Computed values

[r2SCAN+rVV10] MgHgCd2Se4 (space group I-42m): density = 5.70 g/cm³, energy above competing phases = 18 meV/atom, cohesive energy = 2.78 eV/atom